Within r2SCAN+rVV10, C₁₀H₈O₆Zn in C2/c, monoclinic (remark: without LO-TO splitting) is found to have a top zone-centre optical mode of 3209 1/cm.